Task: estimate the r2SCAN meta-GGA result for V_Si near the SiO2/4H-SiC(11-20) interface (in 4H-SiC, d = 3.8 Å from interface 1, site CN = 4 (C)) (remark: one site in one model; the defect moves or rebonds away from this site; the same calculation in HSE06 missed its lab check).
Answer: effective electron correlation energy, U_eff, of the defect in charge state +1 0.85 eV, effective electron correlation energy, U_eff, of the defect in charge state 0 -0.36 eV and effective electron correlation energy, U_eff, of the defect in charge state -1 0.77 eV